* Zn2SnSiAs3P (P1): PBEsol largest normal-mode wavenumber at the simulation cell's Brillouin-zone center 430.6 cm^-1, E_mix (ref. Zn₂SnSiAs₄ and Zn₂SnSiP₄, both I-4) 2.581 meV per atom
* ordered KIn₀.₅Ga₀.₅H₂ (Amm2): HISS calculated minimum vertical band gap 1.931 eV
* ordered GaP₀.₄As₀.₄Sb₀.₂ (R3m), P = 1.5 GPa: r2SCAN a 3.984 Å, unit cell dimension c 48.92 Å, ρ_calc 5.053 g cm⁻³, mean nearest-neighbour distance 2.404 Å, shortest Ga–neighbor distance in the first coordination shell 2.335 Å, maximum first-shell bond length around gallium 2.622 Å
* MoV₂TiSe₆ (R3): AM05 (remark: doubtful: it includes the strain energy of another functional's geometry) ΔH_f -0.65 eV atom⁻¹